We ran HISS on a (110)-oriented Ga2Ta3Zr surface (Fmm2) (4.5 Å slab) and found that its calculated band gap is 0.00 eV. We ran HSE06 on a (11-20)-oriented Cd3S2Te surface (P3m1) (6.4 Å slab) and found that its calculated band gap is 2.41 eV. We ran HSE06 on O10P2TaV (P4mm) and found that its calculated band gap is 2.81 eV. We ran HSE06 on a (110)-oriented Fr2Se surface (Fm-3m) (14.9 Å slab) and found that its calculated band gap is 1.84 eV. When the (001) surface of PaCl4 (I41/amd) (5.6 Å film) is calculated with HSE06, the calculated band gap is 1.78 eV. We ran r²SCAN on CoCuTi6 (I4/mmm) and found that its calculated band gap is 0.00 eV. When a (100) thin film of CoIr2Ni (~7 Å thick) is calculated with PBEsol, the calculated band gap is 0.00 eV. We ran r²SCAN on a (10-10)-oriented Cu5In surface (P-62m) (15.9 Å slab) and found that its calculated band gap is 0.00 eV.